First-principles data

| crystal | space group | case | theory | result |
|---|---|---|---|---|
| PrTaO4(100) | I4_1/amd, tetragonal | - | the study of adsorption in HSE06+D4 (starting from r2SCAN's structures) | OH adsorption energy (HSE06+D4) 2.01 eV |
| Dy2Mo3O12(201) | P-42_1m, tetragonal | - | the study of adsorption in HSE06+D4 (starting from r2SCAN's structures) | OH adsorption energy (HSE06+D4) 1.79 eV |
| LaZn11(210) | I4_1/amd, tetragonal | - | the study of adsorption in HSE06+D4 (starting from r2SCAN's structures) | OH adsorption energy (HSE06+D4) -1.05 eV; ΔE_Cl* (HSE06+D4) -1.92 eV; HSE06+D4 adsorption energy difference ΔE_Cl* − ΔE_OH* -0.87 eV |
| padmaite (BiPdSe) | - | (100) surface | the study of adsorption in HSE06+D4 (starting from r2SCAN's structures) | OH adsorption energy (HSE06+D4) 0.59 eV; ΔE_O* (HSE06+D4) 2.12 eV; HSE06+D4 adsorption energy difference ΔE_O* − ΔE_OH* 1.53 eV |
| Pd3Se2(10-11) | R32, rhombohedral | - | the study of adsorption in HSE06+D4 (starting from r2SCAN's structures) | OH adsorption energy (HSE06+D4) 1.07 eV; ΔE_O* (HSE06+D4) 2.33 eV; HSE06+D4 adsorption energy difference ΔE_O* − ΔE_OH* 1.26 eV |